Computed values

Compound  Space group  System  Theory  Remark  Zero-field splitting D (spin-spin part only) [MHz]  Size of the zero-field splitting E (spin-spin part only) [MHz]
zircon-type ZrSiO4  -  Vac_Si, q = 0, S = 1, approximate C1 symmetry  PBEsol on HSE06 geometries  such values missed their lab check; a lower, rearranged state exists; the state is in doubt; not corrected for spin contamination  44361  204
Si2N2O  Cmc21  Al on Si's site next to N on O's site, charge 0, spin 1, about C1 symmetry  DD-PBE0 on HSE06 geometries  such values missed their lab check; not corrected for spin contamination  45968  169
4H-silicon carbide  -  Vac_Si-S_C, 4H, charge state +1, S = 3/2, hexagonal Si and quasi-cubic C sites, approximately Cs symmetry  HSE06 hybrid DFT  such values missed their lab check; a state with opposed spins is lower; the ground state is unsure; not corrected for spin contamination; values under 150 MHz may be the supercell's  1197  3
hexagonal boron nitride  -  Mg_B, defect charge +1, spin quantum number S = 1, quasi-C3v symmetry, lattice fixed at experiment  DD-PBE0 on HSE06 geometries  such values missed their lab check; not corrected for spin contamination  2036  0.00
α-quartz SiO2  P3221  C on O's site next to interstitial K, charge +1, spin 1, about C1 symmetry  HSE06 hybrid DFT  such values missed their lab check; not corrected for spin contamination  23857  199